Calculated properties

We ran r2SCAN+rVV10 on the reaction Hf(OiPr)4 → Hf(OiPr)3* + OiPr* (with further changes of bonds; Hf(OiPr)4 = tetraisopropoxohafnium) on Cu2O(100) with 5.6 bridging OH per nm² (a model of copper's native oxide) (1.43 nm² cell) (remark: this method missed its lab check on barriers; a lower path may exist; crowded by its periodic images) and found that its TS energy relative to separated reactants is -0.87 eV. When the reaction [C11H19O2]* + Ru(EtCp)2 → EtCp* + [C11H19O2]Ru(EtCp) (Ru(EtCp)2 = bis(ethylcyclopentadienyl)ruthenium) at a full inhibitor layer of 2,2,6,6-tetramethyl-3,5-heptanedione (enol) (bound by Hthd + OH* → C11H19O2* + H2O; 1.4 per nm²) on a-SiO<sub>2</sub> (4.1 OH/nm²) (1.45 nm² of surface per supercell) is calculated with rev-vdW-DF2//r2SCAN+rVV10 (remark: not checked against measurements; a structure isn't fully relaxed; from a constrained structure, not a true saddle; one patch of a glass that a learned potential made; the reference layer relaxed to a lower form; the slab has a lower form), the TS energy relative to separated reactants is 7.29 eV and the E<sub>a</sub> from the adsorbed state is 8.05 eV. We ran r2SCAN+rVV10 on the reaction RuO4 → RuO4* (in which the surface's Si-N bond parts) on a-Si<sub>3</sub>N<sub>4</sub> with 4.3 NH<sub>2</sub>/nm² and 4.3 NH/nm² (1.16 nm² of surface per supercell) (remark: this method missed its lab check on barriers; an unconfirmed saddle; its edge-sharing tetrahedra may be unusually reactive; one patch of a glass that a learned potential made; the slab has a lower form) and found that its TS energy relative to separated reactants is 0.40 eV. We ran rev-vdW-DF2//r2SCAN+rVV10 on the reaction [C2H3O2]* + MoCp2H2 → H* + [C2H3O2]MoH(C5H5)2* (MoCp2H2 = bis(cyclopentadienyl)dihydridomolybdenum) at a full inhibitor layer of acetic acid (bound by AcOH → C2H3O2* + ½ H2; 5.6 per nm²) on TiN(100) (clean surface) (1.78 nm² of surface per supercell) (remark: not checked against measurements; a higher saddle may lie on the way; an unconfirmed saddle) and found that its TS energy relative to separated reactants is 2.94 eV and its E<sub>a</sub> from the adsorbed state is 3.36 eV. When the reaction O-H* + MoCl5 → O-MoCl4* + HCl at a full inhibitor layer of butanethiol (bound by BuSH + OH* → C4H9S* + H2O; 3.3 per nm²) on amorphous HfO2 with 6.7 OH per nm² (1.19 nm² cell) is calculated with HSE06-D3(BJ)//r2SCAN+rVV10 (remark: not checked against measurements; from a constrained structure, not a true saddle; one patch of a glass that a learned potential made; the products lie above the transition state), the TS energy relative to separated reactants is -0.19 eV and the transition-state destabilization by the inhibitor (positive if raised), inhibited minus uninhibited surface at their respective best sites is 2.17 eV. When the reaction O-H* + MoCl5 → O-MoCl4* + HCl at a full inhibitor layer of 1,2,4-triazole (bound by triazole + OH* → C2H2N3* + H2O; 2.7 per nm²), less one molecule per cell, on a-Al<sub>2</sub>O<sub>3</sub> (7.2 OH/nm²) (1.11 nm² of surface per supercell) is calculated with r2SCAN+rVV10 (remark: not checked against measurements; one patch of a glass that a learned potential made; the slab has a lower form), the TS energy relative to separated reactants is -1.20 eV, the E<sub>a</sub> from the adsorbed state is 0.55 eV, the transition-state destabilization by the inhibitor (positive if raised), inhibited minus uninhibited surface at their respective best sites is 0.11 eV, the E(adsorbed products) − E(separated reactants) is -2.16 eV and the overall energy change of reaction from isolated reactants to isolated products is -1.59 eV. We ran rev-vdW-DF2//r2SCAN+rVV10 on the reaction Ru(tmm)(CO)3 → Ru(tmm)(CO)2* + CO* (Ru(tmm)(CO)3 = tricarbonyl(trimethylenemethane)ruthenium) at a full inhibitor layer of iodoethane (bound by EtI → C2H5* + I*; 2.7 per nm²), less one molecule per cell, on bare copper(111) (1.48 nm² of surface per supercell) (remark: not checked against measurements; the inhibitors move aside, over an unknown barrier) and found that its TS energy relative to separated reactants is -0.07 eV, its E<sub>a</sub> from the adsorbed state is 0.55 eV, its transition-state destabilization by the inhibitor (positive if raised), inhibited minus uninhibited surface at their respective best sites is 0.00 eV and its E(adsorbed products) − E(separated reactants) is -0.60 eV. When the reaction Ru(tmm)(CO)3 → Ru(tmm)(CO)2* + CO (Ru(tmm)(CO)3 = tricarbonyl(trimethylenemethane)ruthenium) at a full inhibitor layer of (dimethylamino)trimethylsilane (bound by SiMe3(NMe2) + H* → SiC3H9* + C2H7N; 3.0 per nm²) on hydroxylated m-ZrO<sub>2</sub>(-111) with 4.5 × 10¹⁴ bridging OH/cm² (1.33 nm² of surface per supercell) is calculated with ωB97M-V//r2SCAN+rVV10 (remark: not checked against measurements; from a constrained structure, not a true saddle), the TS energy relative to separated reactants is 3.18 eV, the E<sub>a</sub> from the adsorbed state is 3.68 eV and the transition-state destabilization by the inhibitor (positive if raised), inhibited minus uninhibited surface at their respective best sites is 2.50 eV. When the etch step (*Si)GeCl3 + Cl(g) → *Si• + GeCl4(g) (Cl• breaking the last Ge-Si back bond, from the Ge side; once the site has reacted with 2 Cl2; Ge in place of the reacting Si atom) on (2×1)-reconstructed Si(100) carrying one Cl on every dimer atom (periodic surface cell, 1.18 nm² in area) is calculated with RPBE//r2SCAN+rVV10 (remark: r2SCAN+rVV10 missed its lab check on barriers; a lower path may exist; includes the strain of a crowded layer; semilocal DFT tends to lower or remove radicals' barriers; without the halogen atom's spin-orbit coupling), the TS energy relative to separated reactants is 0.33 eV. When the reaction Mo(CO)6 → Mo(CO)5* + CO* at a full inhibitor layer of hexanethiol (bound by HexSH → C6H13S* + ½ H2; 6.1 per nm²) on bare tungsten(110) (1.48 nm² of surface per supercell) is calculated with rev-vdW-DF2//r2SCAN+rVV10 (remark: not checked against measurements; other bonds change too; the inhibitors move aside, over an unknown barrier; the top may be a constrained point on the way into the layer), the TS energy relative to separated reactants is 3.04 eV and the transition-state destabilization by the inhibitor (positive if raised), inhibited minus uninhibited surface at their respective best sites is 7.88 eV. When the reaction O-H* + Hf(NMe2)4 → O-Hf(NMe2)3* + HNMe2 (Hf(NMe2)4 = tetrakis(dimethylamido)hafnium) at a full inhibitor layer of pyridine (bound by pyridine + H* → C5H6N*; 1.4 per nm²), less one molecule per cell, on amorphous TiO2 with 4.1 OH per nm² (1.46 nm² cell) is calculated with HSE06-D3(BJ)//r2SCAN+rVV10 (remark: not checked against measurements; from a constrained structure, not a true saddle; one patch of a glass that a learned potential made), the TS energy relative to separated reactants is -2.30 eV, the E<sub>a</sub> from the adsorbed state is 0.08 eV and the transition-state destabilization by the inhibitor (positive if raised), inhibited minus uninhibited surface at their respective best sites is 0.03 eV. When the reaction O-[C3H9Si]* + MoO2Cl2 → O-MoOCl2(O[C3H9Si])* at a full inhibitor layer of (dimethylamino)trimethylsilane (bound by SiMe3(NMe2) + H* → SiC3H9* + C2H7N; 2.5 per nm²) on amorphous Si2N2O with 1.7 NH2, 3.4 OH and 3.4 NH per nm² (1.18 nm² cell) is calculated with rev-vdW-DF2//r2SCAN+rVV10 (remark: not checked against measurements; its edge-sharing tetrahedra may be unusually reactive; one patch of a glass that a learned potential made; the slab has a lower form), the TS energy relative to separated reactants is 1.45 eV, the E<sub>a</sub> from the adsorbed state is 1.82 eV and the E(adsorbed products) − E(separated reactants) is -0.05 eV. We ran r2SCAN+rVV10 on the reaction Ru(chd)(CO)3 → C9H7O3Ru* + H* (by C-H scission; Ru(chd)(CO)3 = tricarbonyl(1,3-cyclohexadiene)ruthenium) at a full inhibitor layer of butanethiol (bound by BuSH → C4H9S* + ½ H2; 5.7 per nm²), less one molecule per cell, on bare ruthenium(0001) (1.57 nm² of surface per supercell) (remark: not checked against measurements; an unconfirmed saddle) and found that its TS energy relative to separated reactants is 0.81 eV, its E<sub>a</sub> from the adsorbed state is 1.30 eV and its transition-state destabilization by the inhibitor (positive if raised), inhibited minus uninhibited surface at their respective best sites is 3.80 eV. When the reaction HfCl4 → HfCl3* + Cl* on hydroxylated hexagonal La2O3(0001), with 10.0 OH per nm² (1.20 nm² cell) is calculated with r2SCAN+rVV10 (remark: this method missed its lab check on barriers; other bonds change too; the slab has a lower form; the surface has many forms, and lower ones may exist), the TS energy relative to separated reactants is -3.19 eV. When the reaction GaCl3 → GaCl2* + Cl* at a full inhibitor layer of butanethiol (bound by BuSH → C4H9S* + ½ H2; 5.9 per nm²), less one molecule per cell, on bare molybdenum(110) (1.54 nm² of surface per supercell) is calculated with rev-vdW-DF2//r2SCAN+rVV10 (remark: not checked against measurements; the inhibitors move aside, over an unknown barrier; the top may be a constrained point on the way into the layer), the TS energy relative to separated reactants is -0.69 eV. We ran r2SCAN on r2SCAN+rVV10 geometries on the reaction Si-C + H2 → Si-H + H-C of one molecule with one Si-C bond in amorphous organosilica (SiCOH) with a quarter of its siloxane linkages replaced by Si-CH<sub>2</sub>-Si (represented by Si<sub>32</sub>C<sub>16</sub>O<sub>48</sub>H<sub>32</sub>) (attack on Si bonded to 2 O and 2 C, cleaving one typical 1.86 Å bond to C that carries 2 H and 2 Si, at 107°, 110° and 115° to that bond) (remark: barely checked against measurements; the glass is a bond-switching model; other bonds change too; probably about 0.2 eV too low, to judge by coupled cluster on molecules) and found that its reaction barrier measured from the free molecule and the empty glass is 3.01 eV and its energy barrier relative to the most stable pre-reaction complex at the bond is 2.97 eV.